Computed values

We ran r2SCAN on CuHfF2 (P2/c) and found that its atomic volume is 12.8 Å³ per atom.